TlPbRbBr₆ (P312, No. 149); PET-OMAD-S (machine-learned potential); bulk modulus: 12 GPa
GaTi₃N (P4/mbm, No. 127), (100) slab, 5.7 Å thin film; LDA; work function: 2.8 eV
wurtzite MgTe (P63mc), V substituting for Mg, 1 in 18; EV93; calculated gap between filled and empty levels: 0.000 eV
beta-Cu₄Ti, (001) slab, 19.2 Å thin film; r2SCAN; work function: 4.8 eV
Ru₃Mn₈Nb (P3m1, No. 156), neutral manganese vacancy (V_{Mn}) (site 1 of 4), 36-atom supercell; r2SCAN; mean outward shift of the defect site's first shell of neighbours: -0.040 Å; largest shift of a host atom: 0.068 Å
Mg5Au6Ga (Immm), (001) surface, 6.9 Å film; PBEsol; surface energy: 1.0 J/m²
In₂Sr₃As₄ (C2/m, No. 12); PBEsol; shear modulus (Hill average): 16.13 GPa; Young's modulus (Hill average): 39.39 GPa; Poisson's ratio (Hill average): 0.221; longitudinal speed of sound in a polycrystal: 3.009 km/s; transverse speed of sound in a polycrystal: 1.801 km/s; elastic Debye temperature: 192.3 K
KNaSn2Cl6 (R3), neutral Sn vacancy (3-fold site), 30-atom cell, from the pure elements; r2SCAN; formation energy: 1.3 eV
Al₃Ga₂PdMg₃ (P31m, No. 157), neutral gallium vacancy (V_{Ga}), 27-atom supercell; r2SCAN; mean outward shift of the defect site's first shell of neighbours: -0.027 Å; largest shift of a host atom: 0.094 Å
CdSnO3 (P21/m), (010) surface, 8.1 Å film; PBEsol; surface energy: 1.1 J/m²
Mg2ZnO3, (001) film, about 13 Å thick ({100} on the underlying cubic axes); HSE12s; electron affinity: 2.5 eV
GaHg₂AgS₄ (I4̄2m, No. 121), cadmium atom occupying a silver lattice site (Cd_{Ag}), 1 out of 4; r2SCAN; lattice constant a: 5.840 Å; lattice constant c: 11.33 Å; mean distance from the doped site to its 4 nearest neighbours: 2.591 Å; change in volume per atom: 1.613 %
In₄Co₂Sc₃ (P6̄, No. 174), neutral cobalt vacancy (V_{Co}) (9-fold site), 27-atom simulation cell, with respect to the elemental phases; r2SCAN; formation energy: 1.1 eV
Al₄CuNi₂Ir (Pmm2, No. 25), neutral nickel vacancy (V_{Ni}) (site 2 of 4), 32-atom simulation cell, with respect to the elemental phases; PBEsol; formation energy: 1.1 eV
AlV₈Ge₂ (C2/m, No. 12), (100) slab, 10.8 Å thin film; HISS; work function: 4.1 eV
Sr4FePtO8 (Cmmm); PBEsol; volume: 13 Å³ per atom
6R-TaSe2 (R3m); HSE06+D3(BJ); density of states within about 0.4 eV of the Fermi level: 0.431 states/eV per atom
SnNi₂La₂ (P4/mbm, No. 127); PET-OMat-S (machine-learned potential) (remark: without LO-TO splitting); highest zone-center phonon: 146 cm⁻¹
SnHf₂S₅Se, indium atom occupying a hafnium lattice site (In_{Hf}) (next to 6 S) in a sheet, 1 out of 6; LDA (remark: doubtful); work function: 6.6 eV
ZrZnInAl (Pmmm), Mg substituting for In, 1 in 8; MACE-MPA-0 (machine-learned potential); substitution energy: 0.1 eV
rhombohedral barium titanate (R3m, No. 160), chromium atom occupying a titanium lattice site (Cr_{Ti}), with 7.14% chromium; HSE06 (remark: doubtful: the cell's symmetry or starting geometry may have kept it from a lower structure); calculated widest gap near the Fermi level: 2.490 eV; calculated gap between filled and empty levels: 2.490 eV; vs experiment: BaTiO3 (P4mm): band gap 3.3 eV (n-type)
InZnAgS₃ (P1, No. 1); HSEsol; median energy of the optical transitions: 6.635 eV
GaIn₅Mg₄, film, in (001) orientation,, ≈14-Å-thick layer with the outermost In substituted by Hg, indices in the ordered crystal's lattice basis; HSE06; work function: 3.9 eV
AlTi₂N (R3m, No. 160), neutral titanium vacancy (V_{Ti}) (site 1 of 2), 28-atom simulation cell, with respect to the elemental phases; MS-B86bl (remark: doubtful: it includes the strain energy of another functional's geometry); formation energy: 3.6 eV